* tetragonal FeCu₃ [P4/mmm], +2.4% (001) biaxial strain: PET-OMat-S (machine-learned potential) (remark: doubtful) energy relative to the unstrained structure 2.827 meV per atom, mean in-plane normal stress in the tension-positive convention 1.327 GPa
* monoclinic ordered Ga₀.₇₅Al₀.₂₅As [Pm], +2% (001) biaxial strain: PBEsol (remark: doubtful) energy relative to the unstrained structure 8.904 meV per atom
* tetragonal ordered PbZr₀.₅Ti₀.₅O₃ [P4mm], uniaxially strained by +1.6% along [100], zero transverse strain: PBEsol energy relative to the unstrained structure 2.310 meV per atom, uniaxial stress (tension positive) 3.813 GPa
* ordered W₀.₅Mo₀.₅Te₂, atomically thin sheet, in-plane εxx = εyy = +1.6%: Stillinger-Weber (force field) energy relative to the unstrained structure 5.982 meV per atom, average in-plane stress (tensile positive) 1.575 N/m
* orthorhombic SrPbTi₂O₆ [Imm2], uniaxially strained by +3% along [001], zero transverse strain: PBE+U (remark: doubtful: it includes the strain energy of another functional's geometry) energy relative to the unstrained structure 9.635 meV per atom
* Fe7Co [C2/m], -1.5% uniaxial strain along [001]: MACE-MPA-0 (machine-learned potential) energy relative to the unstrained structure 2.814 meV per atom, uniaxial stress (tension positive) -5.122 GPa
* Rb3Ca2Cl7 [I4/mmm], -2% biaxial strain in the (110) plane: PET-MAD-S 1.6 (machine-learned potential) energy relative to the unstrained structure 3.150 meV per atom, mean in-plane normal stress in the tension-positive convention -0.796 GPa
* Cd6Se5Te [R3], +2% uniaxial strain along [0001]: LDA energy relative to the unstrained structure 2.069 meV per atom, uniaxial stress (tension positive) 1.281 GPa
* MgCdSSe [P3m1], -0.8% biaxial strain in the (10-10) plane: AM05 energy relative to the unstrained structure 0.823 meV per atom, mean in-plane normal stress in the tension-positive convention -0.542 GPa
* monoclinic ordered GaP₀.₅As₀.₅ [Cm], -1% (100) biaxial strain: MACE-MPA-0 (machine-learned potential) energy relative to the unstrained structure 2.142 meV per atom, mean in-plane normal stress in the tension-positive convention -1.555 GPa
* rhombohedral Na₂HCl [R3̄m], -1.6% (0001) biaxial strain: PBEsol energy relative to the unstrained structure 1.601 meV per atom, mean in-plane normal stress in the tension-positive convention -0.840 GPa
* monoclinic Au₃Ag₅ [Pm], uniaxially strained by +2% along [100], zero transverse strain: EAM (force field) energy relative to the unstrained structure 2.823 meV per atom, uniaxial stress (tension positive) 2.561 GPa
* monoclinic ordered CdSe₀.₃₇₅Te₀.₆₂₅ [Pm], ε_[010] = -1.2%, uniaxial: r2SCAN energy relative to the unstrained structure 0.703 meV per atom, uniaxial stress (tension positive) -0.506 GPa
* TaNbV2O10 [Amm2], +2% biaxial strain in the (001) plane: PW91 energy relative to the unstrained structure 6.697 meV per atom, mean in-plane normal stress in the tension-positive convention 3.284 GPa
* tetragonal ordered Hf₀.₅Zr₀.₅O₂ [P4̄m2], +2% (001) biaxial strain: WC energy relative to the unstrained structure 15.74 meV per atom, mean in-plane normal stress in the tension-positive convention 11.09 GPa
* monoclinic ordered Ga₀.₅ScAl₀.₅BN₃ [Cm], ε_[100] = +2%, uniaxial: PET-MAD-S 1.6 (machine-learned potential) energy relative to the unstrained structure 2.436 meV per atom, uniaxial stress (tension positive) 3.868 GPa
* ReMoO6 [P4/mmm], +1.6% biaxial strain in the (001) plane: PBEsol (remark: doubtful) energy relative to the unstrained structure 12.95 meV per atom
* 4H-SiC, ε_[0001] = -3%, uniaxial: GFN1-xTB (tight binding) energy relative to the unstrained structure 14.04 meV per atom, uniaxial stress (tension positive) -13.37 GPa
* Ga2ScInO6 [R3], -1% biaxial strain in the (0001) plane: PET-OMat-S (machine-learned potential) energy relative to the unstrained structure 2.583 meV per atom, mean in-plane normal stress in the tension-positive convention -3.702 GPa
* chalcopyrite CuAlS₂ [I4̄2d], uniaxially strained by +2% along [100], zero transverse strain: SevenNet-l3i5 (machine-learned potential) energy relative to the unstrained structure 2.390 meV per atom, uniaxial stress (tension positive) 2.030 GPa
* monoclinic IrCoNi₂Si₄ [Pm], -2.4% (001) biaxial strain: GFN1-xTB (tight binding) (remark: doubtful: it relaxed to a cell whose proportions differ from the given one's by over 8%) energy relative to the unstrained structure 9.690 meV per atom, mean in-plane normal stress in the tension-positive convention -4.979 GPa
* rock-salt LaSb, +1% (001) biaxial strain: PBE energy relative to the unstrained structure 2.789 meV per atom, mean in-plane normal stress in the tension-positive convention 1.288 GPa
* monoclinic W₂MoSi₆ [C2/m], +1% biaxial strain parallel to (001), zero out-of-plane strain: MACE-MPA-0 (machine-learned potential) energy relative to the unstrained structure 5.737 meV per atom, mean in-plane normal stress in the tension-positive convention 6.630 GPa
* In4Sb3I3 [P2/m], -0.75% biaxial strain in the (001) plane: PET-MAD-S 1.6 (machine-learned potential) energy relative to the unstrained structure 0.598 meV per atom, mean in-plane normal stress in the tension-positive convention -0.367 GPa
* rhombohedral CrNi₃ [R3̄m], -1.2% (0001) biaxial strain: MEAM (force field) energy relative to the unstrained structure 4.013 meV per atom, mean in-plane normal stress in the tension-positive convention -4.975 GPa
* orthorhombic SnMgO₂ [Imma], +3% biaxial strain parallel to (001), zero out-of-plane strain: rev-vdW-DF2 energy relative to the unstrained structure 17.46 meV per atom, mean in-plane normal stress in the tension-positive convention 5.473 GPa
* sulvanite-type Cu₃NbS₄, ε_[001] = +2%, uniaxial: r2SCAN energy relative to the unstrained structure 2.197 meV per atom, uniaxial stress (tension positive) 1.849 GPa
* L12 FeNi3 [Pm-3m], +0.5% uniaxial strain along [001]: SevenNet-0 (machine-learned potential) energy relative to the unstrained structure 0.077 meV per atom, uniaxial stress (tension positive) 0.459 GPa
* trigonal ordered Sn₀.₅Ge₀.₂₅Si₀.₂₅ [P3m1], +0.75% (0001) biaxial strain: LDA energy relative to the unstrained structure 1.361 meV per atom, mean in-plane normal stress in the tension-positive convention 1.093 GPa
* rhombohedral ordered LiTa₀.₅Nb₀.₅O₃ [R3̄], ε_[112̄0] = +1%, uniaxial: PBEsol energy relative to the unstrained structure 0.616 meV per atom, uniaxial stress (tension positive) 2.191 GPa
* tetragonal Pt₄AgCuIn₂ [P4/mmm], uniaxially strained by -4.5% along [110], zero transverse strain: MACE-MPA-0 (machine-learned potential) energy relative to the unstrained structure 30.77 meV per atom, uniaxial stress (tension positive) -14.54 GPa
* B1 InN, -0.75% (001) biaxial strain: LDA energy relative to the unstrained structure 1.423 meV per atom, mean in-plane normal stress in the tension-positive convention -2.546 GPa